Calculated properties

T′-lanthanum cuprate, titanium replacing lanthanum (Ti_{La}), 1/10 substitution
functional: N12
density of electronic states g(E) within roughly 0.4 eV on either side of the Fermi level: 0.097 states/eV per atom

AgCu3 in P4/mmm
functional: LDA
density of electronic states g(E) within roughly 0.4 eV on either side of the Fermi level: 0.281 states/eV per atom

tantalum disulfide in R-3m, gold replacing tantalum (Au_{Ta}), 1/8 substitution
functional: HSEsol
density of electronic states g(E) within roughly 0.4 eV on either side of the Fermi level: 0.385 states/eV per atom

Ca2IrRh3 in R-3m, Pt substituting for Ir, 1 in 4
functional: r²SCAN
density of electronic states g(E) within roughly 0.4 eV on either side of the Fermi level: 0.938 states/eV per atom

Ba6Bi3O2 in I4/mmm
functional: BEEF-vdW
density of electronic states g(E) within roughly 0.4 eV on either side of the Fermi level: 0.684 states/eV per atom

GaAl3N3As in P3m1, neutral nitrogen vacancy (V_{N}) (next to 1 Al and 3 Ga), 32-atom simulation cell
functional: LDA
density of electronic states g(E) within roughly 0.4 eV on either side of the Fermi level: 0.147 states/eV per atom

La4BiTe7 in P-4m2, neutral lanthanum vacancy (V_{La}) (next to 9 Te), 24-atom simulation cell
functional: GGA-PBEsol
density of electronic states g(E) within roughly 0.4 eV on either side of the Fermi level: 0.391 states/eV per atom

HfNb11Mn8Ru4 in I4/mmm
functional: BEEF-vdW
density of electronic states g(E) within roughly 0.4 eV on either side of the Fermi level: 0.743 states/eV per atom

Y12Pb2As7Sb7 in R-3, far pair
functional: r²SCAN
density of electronic states g(E) within roughly 0.4 eV on either side of the Fermi level: 0.300 states/eV per atom
pair binding energy (negative = bound): 0.059 eV

RuFe2Ga in F-43m, neutral antisite ruthenium on the iron sublattice (Ru_{Fe}) (next to 4 Fe and 4 Ru), 32-atom simulation cell
functional: AM05
density of electronic states g(E) within roughly 0.4 eV on either side of the Fermi level: 1.073 states/eV per atom
spin polarization ratio near the Fermi energy: -6.55 %
net spin magnetic moment per cell: 40.27 Bohr magnetons
largest on-site spin moment: 2.642 Bohr magnetons

VSe2 in P63/mmc
functional: r2SCAN+D3(BJ)
density of electronic states g(E) within roughly 0.4 eV on either side of the Fermi level: 0.493 states/eV per atom
spin polarization ratio near the Fermi energy: 44.09 %
largest on-site spin moment: 1.222 Bohr magnetons

Mn5B2Ga in I4/mcm
functional: GGA-PBEsol
density of electronic states g(E) within roughly 0.4 eV on either side of the Fermi level: 0.836 states/eV per atom
spin polarization ratio near the Fermi energy: 26.23 %
largest on-site spin moment: 1.454 Bohr magnetons